First-principles data

Within r²SCAN, a self-trapped hole in tetragonal YOF in P4/nmm is found to have an E_trap of 0.90 eV, a height of the level above the top of the valence band of 2.54 eV, a lattice distortion energy of 1.64 eV and a hopping barrier of 0.06 eV.
Within r²SCAN, a self-trapped hole (STH) in hexagonal Mg3(BO3)F3 in No. 176 is found to have an E_trap of 1.33 eV, a height of the level above the top of the valence band of 3.00 eV and a lattice distortion energy of 1.67 eV.